First-principles data

## Mg2Ti4CN (space group No. 164)
PBEsol results
remark: without LO-TO splitting
maximum zone-center phonon frequency (no LO-TO splitting): 659 cm^-1

## PbGe8Si3 (space group No. 156)
r2SCAN results
remark: without LO-TO splitting
maximum zone-center phonon frequency (no LO-TO splitting): 390 cm^-1

## Nb8V (space group No. 139)
SevenNet-0 (machine-learned potential) results
remark: without LO-TO splitting
maximum zone-center phonon frequency (no LO-TO splitting): 174 cm^-1

## TiNiPtAl (space group F-43m), at 8 GPa
EAM (force field) results
remark: without LO-TO splitting
maximum zone-center phonon frequency (no LO-TO splitting): 269 cm^-1

## Y6P3TeS2 (space group No. 12), shear strain of +2.25% between the [100] and [010] directions
PBEsol results
remark: without LO-TO splitting
maximum zone-center phonon frequency (no LO-TO splitting): 351 cm^-1

## B19 MoRh
PBEsol results
remark: without LO-TO splitting
maximum zone-center phonon frequency (no LO-TO splitting): 225 cm^-1

## TiTa2Ge2Si4 (space group C222)
PBEsol results
remark: without LO-TO splitting
maximum zone-center phonon frequency (no LO-TO splitting): 388 cm^-1

## CaZnPb (space group No. 186), under 0.5 GPa pressure
SevenNet-l3i5 (machine-learned potential) results
remark: without LO-TO splitting
maximum zone-center phonon frequency (no LO-TO splitting): 165 cm^-1

## ordered Zn0.75Cd0.25Te (space group No. 38)
Stillinger-Weber (force field) results
remark: without LO-TO splitting
maximum zone-center phonon frequency (no LO-TO splitting): 297 cm^-1

## K2TeO3 (space group No. 9)
r2SCAN results
remark: without LO-TO splitting
maximum zone-center phonon frequency (no LO-TO splitting): 732 cm^-1

## CuAl2-type In2Cu, shear strain of +4.5% between the [001] and [100] directions
MACE-MPA-0 (machine-learned potential) results
remark: without LO-TO splitting
maximum zone-center phonon frequency (no LO-TO splitting): 154 cm^-1

## PbSiGe2 (space group No. 12), +3% uniaxial deformation along [010], cell otherwise fixed
PET-OMat-S (machine-learned potential) results
remark: without LO-TO splitting
maximum zone-center phonon frequency (no LO-TO splitting): 337 cm^-1